diamond (carbon), Pd_C center, lowest-energy configuration for each charge state | r²SCAN (remark: the spin is unsure) | lowest principal value of the elastic dipole (positive if it expands the crystal) (charge 0) 27.0 eV | middle principal value of the elastic dipole (positive if it expands the crystal) (charge 0) 41.4 eV | highest principal value of the elastic dipole (positive if it expands the crystal) (charge 0) 41.4 eV